| Formula | System | Theory | Remark | Lowest-energy charge state with the Fermi level at the In0.5Ga0.5As valence band edge [e] | Thermodynamically stable charge state at EF = E_CBM in In0.5Ga0.5As [e] |
|---|---|---|---|---|---|
| an As vacancy near the interface of Al2O3 on As-terminated In0.5Ga0.5As(001) | 3.8 Å into the In0.5Ga0.5As from interface 1, the upper As-terminated (001) face of In0.5Ga0.5As against Al2O3, at a site bonded to 2 Ga + 2 In | HISS | one site in one model; shallow levels aren't counted; the defect moves or rebonds away from this site; includes a wider rearrangement of the stack | 1 | -3 |